Calculations on Ca₃ZnO₄ [Pm-3m] with rigid-ion Morse (force field) yield a Θ_D (elastic) of 591.1 K. With PBEsol, we obtain for NbAuAg [Cmme] a Θ_D (elastic) of 181.0 K. With PBEsol, we obtain for ScAgSe2 [P3m1] a Θ_D (elastic) of 208.1 K. With PET-OMAD-S (machine-learned potential), we obtain for Pt₄AlGe₃ [Pm] a Θ_D (elastic) of 266.8 K. Calculations on CsRb₃Tl₂Ag₂Te₄ [Pm] with PBE0-1/3 yield a Θ_D (elastic) of 110.5 K. With HSE06, we obtain for W2SnP [P4mm] a Θ_D (elastic) of 395.7 K. With PET-OMat-S (machine-learned potential), we obtain for Ba₂Sr₃LaCa₆ [I4mm] a Θ_D (elastic) of 155.3 K. Calculations on PdBaAs [P-6m2] (on the lattice of LiBaAs) with LDA yield a Θ_D (elastic) of 220.0 K. Calculations on K₂CdSnCl₆ [R-3] with HISS+SOC yield a Θ_D (elastic) of 190.8 K. With PBEsol, we obtain for Ag4I3Br [I-42m] a Θ_D (elastic) of 107.3 K. Calculations on RbCsIn₂Se₄ [P-6m2] with PBEsol yield a Θ_D (elastic) of 197.0 K. With PBEsol, we obtain for MgPt2Ga [P4/mmm] a Θ_D (elastic) of 309.6 K. Calculations on SrS2 [Immm] with PBEsol yield a Θ_D (elastic) of 224.6 K. Calculations on MgB2C2 [Pnnm] with PBEsol yield a Θ_D (elastic) of 1086 K. Calculations on ferroselite (FeSe₂) with PBEsol yield a Θ_D (elastic) of 486.3 K. Experiment gives FeSe2 (Pnnm) a Debye temperature of 366 K (calorimetric). Calculations on Lu₂S₂O₆ClF [Pm] with SevenNet-0 (machine-learned potential) yield a Θ_D (elastic) of 268.5 K. With PBEsol, we obtain for Sc₂SbTe [R3m] a Θ_D (elastic) of 292.1 K. Calculations on SnHfO₃ [R3m] with PBEsol yield a Θ_D (elastic) of 356.2 K. With PBEsol, we obtain for CaZnSe₂ [R-3m] a Θ_D (elastic) of 255.0 K. Calculations on GaAl2As3 [Cmc21] with GFN1-xTB (tight binding) yield a Θ_D (elastic) of 307.7 K. With SevenNet-0 (machine-learned potential), we obtain for Al₃PAsSb [Cm] a Θ_D (elastic) of 321.5 K. With HSE06, we obtain for IrPtAl₄ [C2/m] a Θ_D (elastic) of 427.4 K. With PBEsol, we obtain for Hg4SnPb3S4 [P3m1] a Θ_D (elastic) of 130.5 K. Calculations on CaRh2C2 [Fddd] with PBEsol yield a Θ_D (elastic) of 370.9 K. With r2SCAN, we obtain for Sr₂Au₄ZnGaIn₂ [C222] a Θ_D (elastic) of 138.0 K. Calculations on MgPbSe₂ [P-3m1] with PBEsol yield a Θ_D (elastic) of 241.6 K. With PBEsol, we obtain for Pd₂PtSn [P4/mmm] a Θ_D (elastic) of 302.6 K. With HSE06, we obtain for ZrMgSi [P-6m2] a Θ_D (elastic) of 435.5 K. With PBEsol+D3(BJ), we obtain for ZnAlAsSe [R3m] a Θ_D (elastic) of 313.5 K. Calculations on BaCaCuIn [R3m] with PBEsol yield a Θ_D (elastic) of 156.8 K. With SevenNet-0 (machine-learned potential), we obtain for TlInBi₂O₈ [C2/m] a Θ_D (elastic) of 158.6 K. Calculations on Ti₂MoSn [P4/mmm] with PBEsol yield a Θ_D (elastic) of 377.0 K.